{"compound": "Sr7In3O2", "space_group": "P2/m", "system": "Zn substituting for In (next to 2 In and 10 Sr), 1 in 6", "method": "r2SCAN meta-GGA", "substitutional energy [eV]": 1.24}
{"compound": "rhombohedral CdZn2S3", "space_group": "R3m", "system": "gallium incorporated on the zinc sublattice (Ga_Zn) (site 1 of 2), on 1 of 8 sublattice sites", "method": "r2SCAN meta-GGA", "cell length a [angstrom]": 3.940, "c-axis length [angstrom]": 29.15, "⟨d_NN⟩ (dopant site, 4-fold coordination) [angstrom]": 2.444, "relative change in mean atomic volume [%]": 1.714}
{"compound": "tetragonal ScPt2Ag", "space_group": "I4/mmm", "method": "SCAN+rVV10", "average DOS within approximately ±0.4 eV of the Fermi level [states/eV per atom]": 0.327}
{"compound": "tetragonal Ti5ZnGa2", "space_group": "I4/mmm", "system": "(1 0 0) face, 7.9 Å thin film", "method": "DFT-LDA", "average DOS within approximately ±0.2 eV of the Fermi level [states/eV per atom]": 1.229}
{"compound": "Cs2MoOF5", "system": "(100)-oriented slab, roughly 10 Å in thickness, corresponding to a {110} face of the cubic parent", "method": "r2SCAN meta-GGA", "ionisation energy [eV]": 4.85}
{"compound": "trigonal Zr2Pt3S5Se5", "space_group": "P3m1", "system": "iodine incorporated on the selenium sublattice (I_Se) (site 5 of 5), on 1 of 15 sublattice sites", "method": "DFT-LDA", "calculated gap between the highest occupied and lowest unoccupied levels [eV]": 0.000}
{"compound": "tetragonal ScRh2CoB", "space_group": "P4/mmm", "system": "neutral rhodium antisite on the boron site (Rh_B), 30-atom supercell", "method": "GGA-PBEsol", "average DOS within approximately ±0.4 eV of the Fermi level [states/eV per atom]": 0.769, "spin polarisation in the vicinity of the Fermi level [%]": -25.12, "net μ_spin per cell [μ_B]": 6.276, "highest spin magnetic moment among all atomic sites [μ_B]": 1.228}
{"compound": "tetragonal Ag4Cu", "space_group": "P4/mmm", "system": "magnesium incorporated on the silver sublattice (Mg_Ag) (site 5 of 5), doped with 12.5% magnesium", "method": "r2SCAN meta-GGA", "average DOS within approximately ±0.4 eV of the Fermi level [states/eV per atom]": 0.268}
{"compound": "triclinic Ge6SSeTe4", "space_group": "P1", "system": "neutral germanium vacancy (V_Ge) (next to 1 S and 5 Te), 24-atom supercell", "method": "HSE06 hybrid DFT", "calculated widest gap in the density of states around E_F [eV]": 1.000, "calculated gap between the highest occupied and lowest unoccupied levels [eV]": 0.000}
{"compound": "cubic TaRhCu4", "space_group": "F-43m", "method": "HSE06 hybrid DFT", "bulk modulus B_0 [GPa]": 201}
{"compound": "orthorhombic TiGe", "space_group": "Cmcm", "system": "(0 0 1) face, 9.2 Å thin film", "method": "GAM", "workfunction [eV]": 3.74}
{"compound": "SnGeSi8", "space_group": "Cm", "method": "r2SCAN meta-GGA", "Si–neighbour distance averaged over the 4 closest atoms [angstrom]": 2.396}
{"compound": "monoclinic Sr2WAgO6", "space_group": "C2/m", "system": "calcium incorporated on the strontium sublattice (Ca_Sr), on 1 of 6 sublattice sites", "method": "HSEsol", "remark": "doubtful: the cells may differ in a second way, such as a distortion that only some of them made, so their differences needn't come from the stated change", "average DOS within approximately ±0.4 eV of the Fermi level [states/eV per atom]": 0.144}
{"compound": "monoclinic In3Se2S", "space_group": "C2/m", "system": "neutral selenium antisite on the sulfur site (Se_S), pure-element reservoirs, 36-atom supercell", "method": "mBEEF", "remark": "doubtful: it includes the strain energy of another functional's geometry", "defect formation energy [eV]": 0.19}
{"compound": "Y3PdAl3Si2", "system": "(10-10)-oriented slab, thickness ≈ 12 Å, indices referred to the ordered cell", "method": "vdW-DF3-opt2", "workfunction [eV]": 3.19}
{"compound": "tetragonal BaAu2GaSi", "space_group": "P4/nmm", "method": "DFT-LDA", "average DOS within approximately ±0.4 eV of the Fermi level [states/eV per atom]": 0.505}
{"compound": "Hf4AuGaN2", "space_group": "P-6m2", "method": "GGA-PBEsol", "softest optical mode frequency at q = 0 (negative if unstable) [cm^-1]": 52.01}
{"compound": "monoclinic W2N3", "space_group": "Cm", "system": "neutral nitrogen vacancy (V_N) (site 2 of 4), 30-atom cell, W-rich growth conditions", "method": "PET-MAD-S 1.6 (machine-learned potential)", "defect formation energy [eV]": 1.29}
{"compound": "trigonal Zn2Al3", "space_group": "P-3m1", "system": "neutral boron interstitial defect (B_i), 35-atom supercell", "method": "r2SCAN meta-GGA", "average DOS within approximately ±0.4 eV of the Fermi level [states/eV per atom]": 0.306}
{"compound": "rhombohedral Co3Zn2Ge2", "space_group": "R-3m", "system": "(0001) face, 6.4 Å thin film", "method": "TASK", "average DOS within approximately ±0.2 eV of the Fermi level [states/eV per atom]": 0.490}
{"compound": "tetragonal Y5Ir4Ni", "space_group": "P4/mmm", "method": "SevenNet-0 (machine-learned potential)", "elastic modulus C44 [GPa]": 29.60, "Poisson's ratio (Voigt–Reuss–Hill average)": 0.388, "polycrystalline longitudinal sound velocity [km/s]": 3.788, "speed of sound (shear waves, polycrystal) [km/s]": 1.620, "Debye temperature from elastic constants [K]": 200.1}
{"compound": "trigonal CoAuIn3", "space_group": "P3m1", "system": "tin incorporated on the indium sublattice (Sn_In) (9-fold site), on 1 of 18 sublattice sites", "method": "GGA-PBEsol", "average DOS within approximately ±0.4 eV of the Fermi level [states/eV per atom]": 0.380}
{"compound": "trigonal Li2SnF6", "space_group": "P321", "method": "r2SCAN0", "calculated bandgap [eV]": 9.33}
{"compound": "monoclinic KCuH2", "space_group": "C2/m", "system": "(1 1 0) face, 16.6 Å thin film", "method": "GGA-PBEsol", "extent of the slab's atomic coordinates along the surface normal [angstrom]": 16.38, "min. internuclear distance [angstrom]": 1.535}